Compound & Case & Method & Remark & C_Q(⁶⁷Zn) [MHz] \\
\hline
amorphous InGaZnO4 generated with a cooling rate of 270 K/ps & Zn atom (bonded to 3 O and 1 H; to 4 O without the defect; 1.76 Å from the defect) at an O vacancy holding one H (charge -1; as H on metal; the missing O was bonded to 1 In, 1 Ga and 2 Zn; nearest metals Ga at 1.9 Å, Zn at 2.1 Å, In at 2.3 Å, Ga at 2.4 Å and Zn at 2.5 Å) & HSE06 on r2SCAN geometries & such values missed their lab check; a learned potential made the glass; metals trap two of the electrons, and in HSE06 such forms are almost never as stable as charge +1 & -16.4 \\